Q: What does r2SCAN+rVV10 give for the etch step (*Si)GeHCl2 + HCl(g) → *SiH + GeHCl3(g) (HCl breaking the last Ge-Si back bond) on Si(111), with one H on each top Si atom (1.15 nm² cell) (remark: not checked against measurements)?
A: The reactant adsorption energy (negative if bound) is -0.25 eV, the ΔE (separated reactants → separated products) is -0.05 eV, the energy of reaction from infinitely separated reactants to surface-bound products prior to desorption is -0.31 eV and the desorption energy of the gas-phase product is 0.26 eV.

Task: estimate the HSE06-D3(BJ)//r2SCAN+rVV10 result for the etch step HBr(g) → Br (on 1 Hf) + H (on 1 O) (HBr splitting its H-Br bond, starting over Hf and O) on amorphous HfO₂ (6.7 F nm⁻²) (1.19 nm² supercell) (remark: not checked against measurements; one patch of a glass that a learned potential made; the surface is metastable, as it has a lower form).
Answer: adsorption energy before reaction (negative if bound) -0.62 eV and reaction energy referenced to the separated reactants -1.25 eV

Task: estimate the rev-vdW-DF2//r2SCAN+rVV10 result for the reaction SiCl2(g) + H* → SiHCl2* (insertion in a surface bond) at a surface Si atom on H-terminated Si(001)-(2×1) with one subsurface Ge atom directly below the reaction site (2.36 nm² supercell) (remark: not checked against measurements).
Answer: adsorption energy before reaction (negative if bound) -0.56 eV and energy of reaction, from isolated reactants to product -1.72 eV

Q: What does RPBE//r2SCAN+rVV10 give for the reaction C2H2(g) → C2H2* (addition to dangling bonds; one C atom bonds to the bare site) at a bare C atom at a step's edge on otherwise H-covered 4H-SiC(0001) with bilayer steps (a neighbouring C bears H, 2.62 nm² cell) (remark: not checked against measurements)?
A: The adsorption energy before reaction (negative if bound) is 0.08 eV and the energy of reaction, from isolated reactants to product is -0.26 eV.

Q: What does RPBE//r2SCAN+rVV10 give for the reaction OH* + aniline → NHPh* + H2O (surface group's replacement) on hydroxylated β-Ga2O3(010), with 5.8 terminal OH and 5.8 bridging OH per nm² (1.37 nm² cell) (remark: not checked against measurements)?
A: The adsorption energy before reaction (negative if bound) is -0.08 eV, the ΔE_rxn from the separated reactants to the separated products is 0.60 eV, the E_rxn at the most stable site found (separated products vs. separated reactants) is 0.79 eV, the E_rxn with the gaseous product still adsorbed, relative to the separated reactants is 0.95 eV and the desorption energy of the gaseous product is -0.35 eV.

Q: What does rev-vdW-DF2//r2SCAN+rVV10 give for the reaction O-H* + HfCl4 → O-HfCl3* + HCl (first ligand exchange) on hydroxylated bixbyite Y2O3(111), with 3.1 bridging OH per nm² (1.94 nm² cell) (remark: not checked against measurements)?
A: The adsorption energy before reaction (negative if bound) is -3.12 eV.

Q: What does HSE06-D3(BJ)//r2SCAN+rVV10 give for the reaction O-H* + SiMe3(NMe2) → O-SiMe2(NMe2)* + CH4 (first ligand exchange) on low-cristobalite SiO₂(101) with 4.9 single silanol groups per square nanometre (1.63 nm² supercell) (remark: not checked against measurements)?
A: The adsorption energy before reaction (negative if bound) is -1.01 eV, the ΔE_rxn from the separated reactants to the separated products is -1.87 eV, the E_rxn at the most stable site found (separated products vs. separated reactants) is -2.03 eV, the E_rxn with the gaseous product still adsorbed, relative to the separated reactants is -1.99 eV and the desorption energy of the gaseous product is 0.12 eV.

Task: estimate the RPBE//r2SCAN+rVV10 result for the reaction O-H* + Ta(NMe2)5 → O-Ta(NMe2)4* + HNMe2 (first ligand exchange) on hydroxylated α-Al₂O₃(0001) with 15.3 bridging OH/nm² (1.37 nm² supercell) (remark: not checked against measurements).
Answer: adsorption energy before reaction (negative if bound) 0.56 eV, E_rxn at the most stable site found (separated products vs. separated reactants) 0.93 eV and E_rxn with the gaseous product still adsorbed, relative to the separated reactants 2.86 eV

Q: What does HSE06-D3(BJ)//r2SCAN+rVV10 give for the etch step (*N)2(*NH)Si(NH2) + SF4(g) → (*N)2(*NH)SiF + SF3(NH2)(g) (SF4 replacing NH2) on Si₃N₄(0001) (β phase) covered by NH₂ at 6.0 per nm² and NH at 6.0 per nm² (1.50 nm² supercell) (remark: not checked against measurements)?
A: The adsorption energy before reaction (negative if bound) is -0.54 eV, the ΔE_rxn (separated reactants → separated products) is -1.41 eV, the energy change from the separated reactants to the products as adsorbed, desorption not included is -2.19 eV and the product desorption energy is 0.78 eV.

Task: estimate the HSE06-D3(BJ)//r2SCAN+rVV10 result for the reaction Mg(C5H5)2(g) + H* → MgC5H5* + C5H6(g) (exchange with a surface group; the molecule's C atom bonds to the surface group's H atom, and the rest of the molecule stays on the surface) at a surface N atom on H-covered In0.25Ga0.75N(000-1) (H on three top atoms in four, 1.11 nm² cell) (remark: not checked against measurements; one random arrangement of the alloy).
Answer: adsorption energy before reaction (negative if bound) -1.44 eV, ΔE_rxn from the separated reactants to the separated products -0.07 eV, E_rxn with the gaseous product still adsorbed, relative to the separated reactants -0.66 eV and desorption energy of the gaseous product 0.59 eV

Task: estimate the rev-vdW-DF2//r2SCAN+rVV10 result for the etch step CCl4(g) → CCl3 (on 2 Pd) + Cl (on 3 Pd), where the CCl3 is held only through its Cl, with no bond from its C to the surface (CCl4 breaking its C-Cl bond) on clean Pd(111) (1.05 nm² supercell) (remark: not checked against measurements; its electronic state is in doubt).
Answer: adsorption energy before reaction (negative if bound) -0.73 eV

Task: estimate the RPBE//r2SCAN+rVV10 result for the etch step (*Ge)GeHCl2 + HF(g) → *GeH + GeHCl2F(g) (HF breaking the last Ge-Ge back bond) on Ge(111), with one H on each top Ge atom (1.25 nm² cell) (remark: not checked against measurements).
Answer: reactant adsorption energy (negative if bound) -0.05 eV, ΔE (separated reactants → separated products) -0.19 eV, energy of reaction from infinitely separated reactants to surface-bound products prior to desorption 0.10 eV and desorption energy of the gas-phase product -0.29 eV